Simulation summary

Sc3GeSe2 (Immm) (-1.5% uniaxial strain along [100]) was studied in PBEsol, where its DOS within ~0.2 eV of EF equals 0.332 states/eV per atom, its ΔE vs. the undeformed cell equals 1.659 meV per atom and its stress along the uniaxial loading direction (positive for tension) equals -1.758 GPa.
Ag4HfMg (Cmmm) was studied in HSE03, where its DOS within ~0.2 eV of EF equals 0.358 states/eV per atom.
Within AM05, ZnIrMo2 (P4/mmm) is found to have a DOS within ~0.2 eV of EF of 0.882 states/eV per atom and a mean carrier speed at the Fermi energy of 3.742 10⁵ m/s.
ZrSe3 (P21/m) (uniaxial [010] strain of -2%) was studied in GFN1-xTB (tight binding), where its DOS within ~0.2 eV of EF equals 0.066 states/eV per atom, its ΔE vs. the undeformed cell equals 2.783 meV per atom and its stress along the uniaxial loading direction (positive for tension) equals -1.949 GPa.